AgBSe2 in No. 122; DFT-r2SCAN; net magnetization: 0.00 μ_B/atom
Th3SeS2 in No. 139; DFT-r2SCAN; net magnetization: 0.00 μ_B/atom